Computed values

TPSS gives MoIr in R-3m a density of states N(E) averaged over approximately EF ± 0.2 eV of 0.821 states/eV per atom and a ⟨vF⟩ of 6.277 10⁵ m/s.
r2SCAN gives Al5Ga3Sb4As4 in Cm a ρ of 4.419 g/cm³, an average nearest-neighbor distance of 2.525 Å, an a-axis length of 14.55 Å, a unit-cell edge length b of 8.413 Å, a lattice constant c of 8.470 Å and an angle β between the conventional lattice vectors a and c of 125.0 °.